First-principles data

triclinic MnSb2Se4 (P-1); optB86b-vdW (remark: not the ground state); density of states within about 0.4 eV of the Fermi level 0.113 states/eV per atom; largest spin moment on one atom 4.204 μB
trigonal GeSi3C3Sn (P3m1); PBEsol; density of states within about 0.4 eV of the Fermi level 0.145 states/eV per atom
tetragonal ordered Ta0.5Nb0.5C (P4/mmm); r2SCAN (remark: doubtful); density of states within about 0.4 eV of the Fermi level 0.324 states/eV per atom
trigonal ordered HfS0.5SeTe0.5 (P3m1); LDA (remark: doubtful); density of states within about 0.4 eV of the Fermi level 0.164 states/eV per atom